With RPBE//rev-vdW-DF2, we obtain for the bond scission of adsorbed (CH3)3CNH that gives (CH3)3CN* and H* on molybdenum (111) (remark: not checked against measurements) a reaction energy (each species adsorbed separately) of 0.14 eV.